r²SCAN+rVV10 gives the band of the C-C stretch of CH bonded to two C and Hf (mixed with the bend of CH bonded to two C and Hf; the higher in wavenumber of 2 such; 4 modes per cell) at the reacting site after the step O-Hf(C5H5)2Cl* + H2O → O-Hf(C5H5)2(OH)* + HCl (earlier: HfCp2Cl2 binds at O-H and loses Cl as HCl) on α-cristobalite SiO2(101) with 4.9 single silanols per nm² (1.6 nm² cell) (remark: the product may have lower forms) a mean length of the stretching bonds of 1.415 Å and a Cartesian force constant between the bond's two atoms (along the bond) of 29.2 eV/Å².
ωB97X-D3(BJ) gives the product complex of the gas-phase protolysis Rh(CH2CHCHCH2)Cp + HCl → Rh(CH2CHCHCH2)Cl + CpH (singlet) an entropy at 298 K and 1 bar relative to the separated reactants of -154.5 J/(mol K) and a total Hirshfeld charge on the first reactant's atoms of 0.34 e.
PBEsol predicts that Ni on Au's site at the 1/2⟨110⟩ edge dislocation in Au (Fm-3m) (Burgers vector 1/2⟨110⟩, line along ⟨112⟩, glide plane (111), one defect per 10.0 Å of line) (remark: the same calculation in r2SCAN missed its lab check in other metals) has a binding energy to the dislocation (positive if they attract) of 0.12 eV.
DD-PBE0 gives H interstitial in 1:3:2 (In:Ga:Zn) amorphous In-Ga-Zn oxide (remark: a learned potential made the glass; not checked against measurements; some of its traps are shallow in r2SCAN, and may ionise in a larger cell) a standard deviation over sites of the transition level (+1/-1) of 0.19 eV.
HSE06 on r²SCAN geometries gives a Ga atom (bonded to 4 O; 3.43 Å from the defect) at interstitial H (charge -1; as H on metal; nearest metals Zn at 1.6 Å, Ga at 1.8 Å, Ga at 2.4 Å, Ga at 2.8 Å and Ga at 2.9 Å) in a-InGaZnO (In:Ga:Zn = 1:4:1) (remark: such values missed their lab check; a learned potential made the glass; usually not the lowest form at this charge; includes a lasting rearrangement of the glass) a quadrupole coupling C_Q of ⁷¹Ga of 20.2 MHz.
r2SCAN predicts that a defect pair of interstitial O and a substitutional As dopant in diamond-cubic Ge (at the measured lattice, charge +1, C1 symmetry, atom: the defect's O, with 2 Ge as neighbours) has a bond angle Ge-O-Ge of 135 degrees.
optB88-vdW//rev-vdW-DF2 predicts that RuO$_4$(ad) → RuO$_3$(ad) + O(ad) on RuSi(110) (CsCl prototype, Ru/Si-terminated) with Ru precoverage 16.5 nm⁻² (simulation cell of 0.97 nm² in the surface plane) (remark: the same calculation in rev-vdW-DF2 missed its lab check on clean surfaces' barriers; the surface itself rearranges; the program warned about an electronic state) has an energy of the transition state relative to the gas-phase reactant of -6.81 eV and an energy of the transition state less that on the clean surface, both relative to the gas of -2.62 eV.
HSE06 predicts that a defect pair of a substitutional B dopant and a substitutional B dopant in diamond (C) (charge -1, spin 1/2, about D3d symmetry, nucleus: C with 4 C at 1.54 Å, 4.25 Å from the atom with the most spin, mean of 6 alike) has an isotropic ¹³C hyperfine coupling a of 0.83 MHz, an axial ¹³C hyperfine coupling b (A∥ = a + 2b) of 0.39 MHz, a net spin on the atom (in its Voronoi cell) of 0.002 electrons and a net p spin on the atom (in its PAW sphere) of 0.001 electrons.